DFT results

4H-SiC (P63mc), B on C's site next to Sc on Si's site, 4H polytype, charge -1, spin 1/2, on the hexagonal site of C and the quasi-cubic site of Si, about Cs symmetry, nucleus: Si with 3 C at 1.88 to 1.89 Å and 1 B at 1.91 Å, 1.91 Å from the atom with the most spin by PBEsol on HSE06 geometries (remark: the isotropic part lacks core polarization) -> ²⁹Si isotropic hf coupling (Axx + Ayy + Azz)/3 21.3 MHz, ²⁹Si anisotropic HFCC A_aniso (A∥ = A_iso + 2A_aniso) -2.06 MHz
Si (silicon), Rh_i center, charge +1, spin 1, about Td symmetry, nucleus: Si with 4 Si at 2.33 to 2.40 Å and 1 Rh at 2.48 Å, 2.48 Å from the atom with the most spin, mean of 4 alike by r2SCAN on HSE06 geometries (remark: the isotropic part lacks core polarization) -> ²⁹Si isotropic hf coupling (Axx + Ayy + Azz)/3 -17.3 MHz, ²⁹Si anisotropic HFCC A_aniso (A∥ = A_iso + 2A_aniso) 4.05 MHz
β-silicon nitride, Pd_Si center, charge +1, spin 1/2, about Cs symmetry, nucleus: Si with 4 N at 1.72 to 1.73 Å, 3.15 Å from the atom with the most spin, mean of 2 alike by PBEsol on HSE06 geometries (remark: the isotropic part lacks core polarization) -> ²⁹Si isotropic hf coupling (Axx + Ayy + Azz)/3 -10.5 MHz, ²⁹Si anisotropic HFCC A_aniso (A∥ = A_iso + 2A_aniso) -1.13 MHz
low quartz (silica), Tc_Si center, charge +1, spin 1, about C2 symmetry, nucleus: Si with 4 O at 1.59 to 1.67 Å, 3.21 Å from the atom with the most spin, mean of 2 alike by PBEsol on HSE06 geometries (remark: the isotropic part lacks core polarization) -> ²⁹Si isotropic hf coupling (Axx + Ayy + Azz)/3 -10.3 MHz, ²⁹Si anisotropic HFCC A_aniso (A∥ = A_iso + 2A_aniso) -1.12 MHz
zinc blende SiGe (F-43m), Ta_Si center, an ordered alloy, charge -1, spin 1, about Td symmetry, nucleus: Si with 4 Ge at 2.40 Å, 6.8 Å from the atom with the most spin, mean of 12 alike by HSE06 (remark: the isotropic part lacks core polarization) -> ²⁹Si isotropic hf coupling (Axx + Ayy + Azz)/3 -0.86 MHz, ²⁹Si anisotropic HFCC A_aniso (A∥ = A_iso + 2A_aniso) -0.04 MHz
Si2N2O (disilicon dinitride oxide) (Cmc2_1), (N_O–C_N) defect complex, charge -1, spin 1/2, about C1 symmetry, nucleus: Si with 1 O at 1.63 Å, 2 N at 1.73 Å and 1 C at 1.79 Å, 1.79 Å from the atom with the most spin by r2SCAN on HSE06 geometries (remark: the isotropic part lacks core polarization) -> ²⁹Si isotropic hf coupling (Axx + Ayy + Azz)/3 34.4 MHz, ²⁹Si anisotropic HFCC A_aniso (A∥ = A_iso + 2A_aniso) -1.60 MHz